r2SCAN gives Tl4PbCdO8 [R3m] a formation energy of -0.85 eV/atom.
r2SCAN+rVV10 gives Pu2HCl8 [P-1] a formation energy of -1.98 eV/atom.
r2SCAN+rVV10 predicts that KCuInCl6 [C2] has a formation energy of -1.42 eV/atom.
r2SCAN+rVV10 gives Rb5P4 [C2/m] a formation energy of -0.52 eV/atom.
r2SCAN+rVV10 gives Sr2Al2Br [R-3m] a formation energy of -0.95 eV/atom.
r2SCAN predicts that Ba2Pt4AuAs3 [P-4m2] has a formation energy of -0.73 eV/atom.
r2SCAN+rVV10 gives RbPuSnSe3 [P2_1/m] a formation energy of -1.33 eV/atom.
r2SCAN+rVV10 gives C18H14FNO4 [P2_1] a formation energy of -0.25 eV/atom.
r2SCAN predicts that Hf2CrB2 [P4/mbm] has a formation energy of -0.59 eV/atom.
r2SCAN+rVV10 gives K3Na2AuP2 [P6_3/mmc] a formation energy of -0.49 eV/atom.
r2SCAN predicts that Ti3Cu2Au2 [I4/mmm] has a formation energy of -0.34 eV/atom.
r2SCAN+U+rVV10 gives Rb3CoCl5 [I4/mcm] a formation energy of -1.88 eV/atom.